Simulation summary

Crystal & Symmetry & System & Functional & Remark & Total magnetization of the cell [μ_B] & Largest local magnetic moment (spin contribution) [μ_B] \\
\hline
AuCs4Br3 & Cmmm & neutral Vac_Br (site 2 of 2), 32-atom supercell & r2SCAN & - & 1 & 0.021 \\
antiperovskite AlY3C & - & Zn_Al, 1 out of 8 & PBEsol & doubtful & 0.400 & 0.077 \\
double perovskite RuLa2NaO6 & - & Ca_Na, 1 out of 4 & SCAN+rVV10 & not the ground state & 11 & 1.947 \\
anatase (TiO2) & - & neutral Vac_O, 30-atom supercell & r2SCAN & - & 0.046 & 0.009 \\
Ba6SSe3Te2 & C2/m & neutral Ba vacancy (next to 2 S, 3 Se and 1 Te), 36-atom cell & PBEsol & doubtful: the moment doesn't fit the electron count, so bands are partly filled on this k-mesh & 0.772 & 0.165 \\
wurtz-stannite HgCu2SiS4 & - & Tl_Hg, 1 out of 4 & WC & doubtful & 0.331 & 0.059 \\
beta-FeLiPO4 & - & neutral Vac_O (3-fold site), 28-atom supercell & TM & - & 0.000 & 0.026 \\
delafossite CuScO2 & R-3m & Cd_Cu, 1 out of 7 & r2SCAN & doubtful & 0.482 & 0.056 \\